formula & space group & experimental value & theory & remark & result \\
\hline
Te6O11Cl2 & P21 & - & r²SCAN, of the electrons alone, at long wavelengths & - & refractive index 2.106; birefringence 0.184 \\
RaPdHg & P-62m & - & r2SCAN meta-GGA & - & formation energy -0.51 eV per atom \\
KSr$_{3}$H$_{3}$I$_{4}$ & Pmm2, #25 & - & DD-r²SCANH with spin-orbit coupling & - & excess of the least direct gap over the band gap by DD-r2SCANH 0.00 eV \\
RuRh2H8 & P4/mmm & - & r2SCAN meta-GGA & - & density 7.17 g/cm³; energy above competing phases 21 meV/atom; cohesive energy 3.25 eV/atom; states at Fermi level 0.09 per eV per atom \\
Ni$_{2}$Pt$_{3}$ZnH$_{2}$ & P4/mmm, #123 & - & DFT (PBE) & - & calculated band gap 0.00 eV \\
Ba2PbSb2 & Immm & - & r²SCAN+rVV10, for the best-conducting or the mean polarisation & above a zero of ε1 at 0.70 eV that is too damped to count & energy of the lowest plasmon for the best-conducting or the mean polarisation 10.28 eV \\
GaSe & C2/m, #12 & GaSe (phase not stated): formation enthalpy -146.4 kJ/mol (298 K) & r²SCAN+D4 & - & formation energy -0.65 eV per atom \\
BaSnN2 & R-3m & - & r²SCAN, averaged at 300 K & - & mean hole mass 0.78 mₑ \\
YBrF & P4/nmm & - & r²SCAN+rVV10, for the best-conducting or the mean polarisation & - & energy of the lowest plasmon for the best-conducting or the mean polarisation 2.76 eV \\
ScMgH$_{4}$ & R$\bar{3}$m, #166 & - & r2SCAN meta-GGA & - & volume 8.9 Å³ per atom \\
Na3HTe & P63/mmc & - & the Wannier-Mott model (on r²SCAN's masses and permittivity) & - & binding energy of the exciton by the Wannier-Mott model 0.219 eV; radius of the exciton by the Wannier-Mott model 7.6 Å \\
Li$_{2}$CaF$_{4}$ & I4/mmm, #139 & - & r2SCAN meta-GGA & - & formation energy -3.60 eV per atom \\
AgPtO3 & Cmmm & - & HSE06 hybrid DFT & - & volume 11.9 Å³ per atom \\
BeGeN$_{2}$ & Pmc2$_{1}$, #26 & - & HSE06 hybrid DFT & - & calculated least direct gap 4.77 eV \\
TlCa$_{2}$SbTe$_{4}$ & Cmmm, #65 & - & DFT-LDA & - & electronic permittivity 23.27; lowest optical vibration at Γ 37 cm⁻¹; highest vibration at Γ, with the longitudinal shift 197 cm⁻¹; mean Born charge of Tl 3.31 e; largest principal refractive index 5.01 \\
rocksalt CuCl & - & CuCl (F-43m): refractive index 1.97 (typical value) & r²SCAN, of the electrons alone, at long wavelengths & - & refractive index 2.424; birefringence 0.000 \\